First-principles data

With r2SCAN+rVV10, we obtain for the band of the skeletal bend at N bonded to two C and two Ru (mixed with the antisymmetric Ru-N stretch of N bonded to two C and two Ru; skeletal bend at Ru bonded to N and 9 Ru; the lower in wavenumber of 2 such; one mode per cell) at the reacting site after the step SiMe3* → SiMe2* + Me* (earlier: SiMe3(NMe2) dissociates at its bond to NMe2) on bare Ru(0001) surface (1.0 nm² cell) (remark: not checked against measurements; the product may have lower forms) an IR intensity per cell with the field normal to the surface of 0.0 km/mol.
Calculations on the band of the O-H stretch of hydrogen-bonded OH bonded to Si (the higher in wavenumber of 2 such; one mode per cell) at the reacting site before the step (O)2Hf(NEtMe)2* + H2O → (O)2Hf(NEtMe)(OH)* + HNEtMe (earlier: Hf(NEtMe)4 binds at O-H and loses NEtMe as HNEtMe, then the grafted group loses NEtMe as HNEtMe to another O-H) on amorphous SiO$_{2}$ surface carrying 4.1 × 10¹⁴ OH/cm² (1.5 nm² cell) with PBEsol (remark: not checked against measurements; one small patch, and a learned potential made the glass) yield an IR intensity per cell with the field normal to the surface of 4.0 km/mol.
Calculations on the band of the skeletal bend at C bonded to two C and O (mixed with the rock of CH3 bonded to C; the 3rd highest in wavenumber of 4 such; 2 modes per cell) at the reacting site after the step Si-H* + Ir(acac)3 → Si-Ir(acac)2* + Hacac on H-saturated Si(100)-2×1 (two H per dimer, one on each Si) (1.2 nm² cell) with rev-vdW-DF2 (remark: not checked against measurements; the product may have lower forms) yield an IR intensity per cell with the field normal to the surface of 0.4 km/mol.
With r2SCAN+rVV10, we obtain for the band of the Hf-O stretch of OH bonded to Hf (mixed with the torsion of OH bonded to Hf; one mode per cell) at the reacting site before the step OH* + MeSO3H → O3SMe* + H2O on ($\bar{1}$11) facet of monoclinic HfO$_{2}$ hydroxylated to 2.3 terminal and 2.3 bridging OH sites per nm² (1.3 nm² cell) (remark: not checked against measurements) an IR intensity per cell with the field normal to the surface of 2.7 km/mol.
With HSE06-D3(BJ), we obtain for the band of the bend of NH bonded to Ru and Si (the lower in wavenumber of 2 such; one mode per cell) at the reacting site after the step N-H* + RuCp2 → N-Ru(C5H5)* + CpH on β-Si$_{3}$N$_{4}$(0001) with surface densities of 6.0 nm⁻² for NH$_{2}$ and 6.0 nm⁻² for NH (1.5 nm² cell) (remark: not checked against measurements; the product may have lower forms; less sure, as it couples to atoms that were held) an IR intensity per cell with the field normal to the surface of 0.4 km/mol.
Calculations on the band of the skeletal bend at Al bonded to two Cl and two O (mixed with the Al-Cl stretch of Cl bonded to Al and In; Zn-O stretch of O bonded to Al and two Zn; one mode per cell) at the reacting site before the step O-AlCl2* + H2O → O-AlCl(OH)* + HCl (earlier: AlCl3 monomer binds at O-H and loses Cl as HCl) on amorphous InGaZnO4 with 6.9 OH per nm² (1.2 nm² cell) with PBEsol (remark: not checked against measurements; one small patch, and a learned potential made the glass; less sure, as it couples to atoms that were held) yield an IR intensity per cell with the field normal to the surface of 29 km/mol.
Calculations on the band of the bend of SH bonded to three Mo (the higher in wavenumber of 2 such; one mode per cell) at the reacting site after the step H2S → SH* + H* (H2S dissociates at a bond to H) on Mo(110)-(2×1)-O with O in threefold hollows at half-monolayer coverage (1.1 nm² cell) with PBEsol (remark: not checked against measurements; the product may have lower forms) yield an IR intensity per cell with the field normal to the surface of 7.3 km/mol.